DFT results

We ran r2SCAN+rVV10 with HSE06 band edges on a Hᵢ center in hexagonal SrCuSb (No. 194) (optimal growth conditions for forming the defect) and found that its formation energy (charge 0, Fermi level at VBM) is 0.55 eV and its formation energy (charge -1, Fermi level at VBM) is 0.56 eV.

When a (100)-oriented cubic FeCo surface (No. 227) (outermost layer FeCo, subsurface FeCo) is calculated with r²SCAN, the surface relaxation Δz of the outer Fe atoms (relative to the slab center, outward positive) is -0.03 Å and the surface relaxation Δz of the outer Co atoms (relative to the slab center, outward positive) is -0.14 Å.

We ran r²SCAN on a (110)-oriented cubic VW₃ surface (No. 225) (outermost layer VW₃, subsurface VW₃) and found that its mean in-plane tensile surface stress is 4.3 N/m.

When a (001)-oriented orthorhombic EuAuIn₄ surface (No. 63) (outermost layer In, subsurface EuAuIn) is calculated with r²SCAN, the vacuum work function is 3.90 eV.